First-principles data

compound & space group & case & functional & remark & result \\
\hline
face-centered cubic Ir & - & Ir vacancy & RPBE & the same calculation in PBEsol missed its lab check & elastic dipole P, with P_ij = P δ_ij (positive for expansion of the host) -11.1 eV \\
amorphous In-Ga-Zn oxide (In:Ga:Zn = 2:1:1) & - & Ga atom (bonded to 4 O; 2.51 Å from the defect) at interstitial H (charge +1; as a hydroxyl; nearest metals Ga at 2.5 Å, In at 2.6 Å, In at 2.6 Å, Zn at 2.8 Å and In at 2.9 Å) & r2SCAN & such values missed their lab check; a learned potential made the glass; the sign means little, as η is near 1 & ⁷¹Ga quadrupolar coupling constant C_Q -18.1 MHz; η (EFG) 0.98 \\
gaseous SiH2(NHtBu) & - & name: (tert-butylamido)dihydridosilicon & binary-encounter-Bethe (BEB) theory on Hartree-Fock orbitals with an ωB97M-V threshold & not checked against measurements & Maxwell-averaged electron ionisation rate coefficient ⟨σv⟩ at T_e = 2 eV 7.2e-16 m³/s; Maxwell-averaged electron ionisation rate coefficient ⟨σv⟩ at T_e = 3 eV 4.2e-15 m³/s; Maxwell-averaged electron ionisation rate coefficient ⟨σv⟩ at T_e = 5 eV 2.3e-14 m³/s; Maxwell-averaged electron ionisation rate coefficient ⟨σv⟩ at T_e = 10 eV 1.2e-13 m³/s \\
amorphous Ga-Zn oxide (Ga:Zn = 2:1) & - & Zn atom (neighbours O at 1.93, 1.94, 1.96 and 1.99 Å; nearest metal Ga at 3.02 Å; 4.93 Å from the defect) at an O vacancy (charge +1; the missing O was bonded to 2 Ga and 2 Zn; nearest metals Ga at 2.2 Å, Ga at 2.3 Å, Zn at 2.4 Å, Zn at 2.6 Å and Ga at 3.5 Å) & LAK on r²SCAN geometries & not checked against measurements; a learned potential made the glass; the isotropic part lacks core polarization; this form is never the stable one in HSE06 & ⁶⁷Zn Fermi contact coupling constant 9.0 MHz; smallest-magnitude principal component of the zinc-67 hyperfine interaction 8.4 MHz; ⁶⁷Zn hyperfine principal value (intermediate in magnitude) 8.5 MHz; principal ⁶⁷Zn HFCC (largest in magnitude) 10.1 MHz \\
CH3N(CH)CH adsorbed on the Mo(110) surface & - & - & RPBE//rev-vdW-DF2 & the same calculation in rev-vdW-DF2 missed its lab check & formation energy taking CH4(g), NH3(g) and H2(g) as reference states 3.82 eV \\
clean W(110) & - & isopropoxodimethylaluminium adsorbed on a full inhibitor layer of acetylacetone (enol) (bound by Hacac → C5H7O2* + ½ H2; 2.7 per nm²), less one molecule per cell,, 1.48 nm² of surface per supercell & r²SCAN+rVV10 & - & minimum O(molecule)–W(surface) distance 2.13 Å; minimum Al(molecule)–W(surface) distance 2.72 Å; z(Al, precursor) − z(top heavy atom, undisturbed layer) -1.0 Å \\
a free-standing (101) film of 8 cation layers cut from polar orthorhombic (Pca21) HfO2 & - & polar axis c, with 3 × (O added as a peroxide) on each face per 36 Å² cell & r²SCAN+rVV10 & not checked against measurements; it may have no barrier to the lower form; only metastable & mean d(M–O_3c) at the P⁺ surface 2.08 Å; avg. Bader charge of O (CN = 3, +P surface) -1.31 e; mean bond length of peroxide O bound to 1 cation (at the polarization's positive face) 2.04 Å; mean Bader charge of peroxide O bound to 1 cation (at the polarization's positive face) -0.56 e; mean bond length of peroxide O bound to 2 cations (at the polarization's positive face) 2.16 Å; mean Bader charge of peroxide O bound to 2 cations (at the polarization's positive face) -0.67 e \\
Al & Fm-3m & random distribution of Si on the Al sublattice, defect-to-lattice-site ratio 5.8:100, frozen ions, orientationally averaged & r²SCAN + Kubo-Greenwood on PBEsol geometries & not checked against measurements & residual (zero-temperature) resistivity 3.2 micro-ohm cm; residual resistivity per unit defect concentration 0.55 μΩ cm per % of sites \\
amorphous Al2O3 with 7.2 OH per nm² & - & reaction C2H5S* + H2 → EtSH + H* at a full inhibitor layer of ethanethiol (bound by EtSH + OH* → C2H5S* + H2O; 4.5 per nm²), 1.11 nm² cell & HSE06-D3(BJ)//r²SCAN+rVV10 & r2SCAN+rVV10 missed its lab check on layers' densities and losses; one patch of a glass that a learned potential made; the slab has a lower form & reaction energy to the adsorbed products, relative to the separated reactants 0.57 eV; overall energy change of reaction from isolated reactants to isolated products 1.39 eV; desorption energy of the gaseous by-product 0.82 eV \\
amorphous In-Ga-Zn oxide (In:Ga:Zn = 4:2:3) & - & O atom (bonded to 2 In and 1 Zn; to 3 In and 1 Zn without the defect; 2.54 Å from the defect) at an O vacancy holding one H (charge +1; as H on metal; the missing O was bonded to 1 In, 1 Ga and 2 Zn; nearest metals Ga at 1.7 Å, Zn at 2.1 Å, In at 2.5 Å, Zn at 2.8 Å and Zn at 3.5 Å) & HSE06 on r²SCAN geometries & such values missed their lab check; a learned potential made the glass & ¹⁷O C_Q 5.05 MHz \\
oxygen vacancy (V_O) in amorphous indium gallium zinc oxide with In:Ga:Zn = 1:1:4 & - & N = 156 atoms, sample 1 & r2SCAN & a learned potential made the glass; not checked against measurements & mean relative energy of all O-site configurations, each locally relaxed only, vs. the lowest-energy structure found, charge +2 1.58 eV; spread (standard deviation) of the site energies over all O sites in charge state +2, each locally relaxed 0.61 eV \\
amorphous 3:1:1 indium-gallium-zinc oxide & - & Ga atom (bonded to 5 O; to 4 O without the defect; 3.80 Å from the defect) at an O vacancy (charge +2; the missing O was bonded to 2 In and 1 Zn; nearest metals In at 2.6 Å, In at 2.6 Å, Zn at 2.9 Å, Ga at 3.1 Å and In at 3.5 Å) & r2SCAN & not checked against measurements; a learned potential made the glass; includes a lasting rearrangement of the glass; without the cell's charged background, about 0.2 eV higher per unit of positive charge; with the core hole its sign may differ & initial-state Ga 1s binding energy relative to the average for gallium in the defect-free film 0.17 eV; initial-state chemical shift of the Ga 1s XPS binding energy from the same atom's defect-free value -0.23 eV \\
Al(hfac)(CH3)2 adsorbed on Rh(111) & - & hfac: hexafluoroacetylacetonate & detailed balance with unit sticking on r²SCAN+rVV10//rev-vdW-DF2 & the same calculation in rev-vdW-DF2 missed its lab check on binding energies; a bond is so stretched that an adsorbate may be little more than its pieces; some starts fell apart, so it may be short-lived; the slab's lower magnetic state isn't used & desorption rate constant at 200 °C, log10(k/s⁻¹) -15.8; desorption rate constant at 300 °C, log10(k/s⁻¹) -9.4; desorption rate constant at 400 °C, log10(k/s⁻¹) -5.0 \\
gaseous VCl3I & - & - & ωB97M-V//PBE0-D3(BJ) & - & ground-state spin multiplicity 2 \\
RhAl & Pm-3m & freestanding nanowire (growth direction [111], diameter 1.33 nm), 54-atom Al27Rh27 repeat unit & RPBE on rescaled r²SCAN geometries & - & N(E_F) 0.541 states/(eV atom) \\
C2H4 on wurtzite-type ZnO(10-10) bearing 3.0 singly coordinated OH, 3.0 bridging OH and 3.0 molecular H2O per nm² & - & undissociated, 0.75 molecules/nm² & RPBE-D3//r²SCAN+rVV10 & not checked against measurements & E_ad (negative values indicate attraction to the surface) -0.35 eV \\